## amorphous InGaZnO4 of low density (4.75 g/cm³), In atom (bonded to 6 O; to 5 O without the defect; 2.81 Å from the defect) at interstitial H (charge +1; as a hydroxyl; nearest metals Zn at 2.4 Å, Ga at 2.5 Å, Ga at 2.6 Å, In at 2.8 Å and In at 3.0 Å)
HSE06 on r2SCAN geometries results
remark: such values missed their lab check, which had only other elements; a learned potential made the glass; includes a lasting rearrangement of the glass
quadrupole coupling C_Q of ¹¹⁵In: 252 MHz

## amorphous InGaZnO_x (In/Ga/Zn molar ratio 4/2/3), In atom (bonded to 6 O at 2.11 to 2.36 Å), undefected host, quenched structure no. 1
r2SCAN with semicore states results
remark: such values missed their lab check, which had only other elements; a learned potential made the glass
quadrupole coupling C_Q of ¹¹⁵In: -228 MHz